Calculated properties

crystal, symmetry, case, theory, remark, result
Fe4PtNi3, R3m, "(11-20) slab, d_slab = 3.8 Å", r2SCAN meta-GGA, doubtful, spin polarization near EF -56.55 %
ZrMoSi4C6, Pmm2, "point defect Nb_Zr, substituted fraction x = 1/4", DFT (PBEsol), -, ΔE_sub 0.5 eV